Task: estimate the DFT-PBEsol result for tetragonal RbKNaReO4 (space group I-4, no. 82).
Answer: K_0 38 GPa